Computed values

crystal  space group  system  theory  remark  result
Cu2LaLuO2Se2  P4mm  -  HSE06  -  theoretical minimum direct band gap 2.067 eV
cubic rubidium trifluorozincate  -  -  DD-RSH-CAM  -  theoretical minimum direct band gap 11.64 eV
B2Ni2Zr  I4/mmm  -  PBEsol  -  DOS within ~0.2 eV of EF 0.559 states/eV per atom; Voigt–Reuss–Hill shear modulus 153.8 GPa; aggregate Young's modulus Y (VRH) 382.9 GPa; second-order elastic constant C11 392.4 GPa; second-order elastic constant C12 186.7 GPa; second-order elastic constant C13 164.2 GPa
GeSi3Sn2  I-4m2  biaxially strained by +3% in the (001) plane  r2SCAN  -  elastic strain energy 16.15 meV atom⁻¹; average in-plane stress (tensile positive) 3.345 GPa
nickel metasilicate  R-3  -0.75% [0001] uniaxial strain  HSE06  -  lowest q = 0 optical phonon frequency ν_opt (minus sign if imaginary) 206.8 cm-1
MgCd5Se6  P3m1  -  PBEsol  -  lowest q = 0 optical phonon frequency ν_opt (minus sign if imaginary) 21.40 cm-1; average lattice thermal conductivity at 300 K 5.230 W/m-K; lattice thermal conductivity perpendicular to the c axis at 300 K 5.772 W/m-K; isotopically pure lattice thermal conductivity κ_pure at 300 K, averaged over x, y and z 5.344 W/m-K
NbPt3  Pm-3m  biaxially strained by +1% in the (001) plane  HSE06  -  DOS within ~0.2 eV of EF 1.074 states/eV per atom; average Fermi velocity 2.849 10⁵ m/s; elastic strain energy 1.873 meV atom⁻¹; average in-plane stress (tensile positive) 2.499 GPa
BiSbSe3  P21/m  -  PBEsol  -  volume 29.3 Å3/atom
weberite strontium pyroantimonate  -  -2.4% (001) biaxial strain, out-of-plane dimension fixed  r2SCAN+D4  -  average high-frequency dielectric constant 3.622; long-wavelength refractive index n∞ averaged over polarisation directions 1.903
BeMg3S3Te  R3m  -  GAM  -  volume 23.2 Å3/atom
Mg4O5Zn  R-3m  -  r2SCAN  -  ΔHf -2.74 eV/atom
TiSi3C4  Pmm2  +1% biaxial strain in the (001) plane  LDA  -  volume 10.8 Å3/atom
Br6CoPt  R-3  -  HSE06  -  theoretical VBM–CBM gap 1.91 eV
C3Si2Ti  P3m1  -  PBEsol  -  compression modulus 200 GPa
FeMn3Ni2  P4/mmm  biaxially strained by -1.5% in the (110) plane  MEAM (force field)  -  volume 11.6 Å3/atom
Mg2STe  P3m1  -  HSE06  -  theoretical minimum direct band gap 2.376 eV
HfIr  P4/mmm  -  r2SCAN  -  volume 17.3 Å3/atom
NbSi6VW  Fmm2  -  r2SCAN-L  -  DOS within ~0.2 eV of EF 0.313 states/eV per atom
CdAs2  I4122  -2.25% uniaxial strain along [110]  HSE06  -  average transverse strain 0.421 %
Nb3CoAl3Ga2  P-62m  -  HSE12  doubtful: the cell isn't fully relaxed  net spin moment 0.14 μB per atom
Ag2Ge2ScY  P3m1  -  LDA  -  DOS within ~0.2 eV of EF 0.202 states/eV per atom
MgNa2S4Si  I-42m  -  r2SCAN  -  average high-frequency dielectric constant 4.205; long-wavelength refractive index n∞ averaged over polarisation directions 2.051; birefringence n∥ − n⊥ relative to the optic axis 0.097
Rb2SCl4IBr  I4  on the lattice of K2SCl4IBr  r2SCAN  -  average distance from each atom to its closest neighbor 2.674 Å; average of the 12 shortest interatomic distances from the Rb site 3.610 Å
CdGaPt2  P4/mmm  -  r2SCAN  doubtful  average Fermi velocity 8.268 10⁵ m/s